With DFT-PBEsol, we obtain for RbAlSiO4 (I-4) a formation energy per atom of -2.8 eV atom⁻¹.